Formula  Symmetry  Case  Functional  Volume per atom [Å3/atom]
CsRb3K2As2  P3m1  at 1 gigapascals  r²SCAN  39.0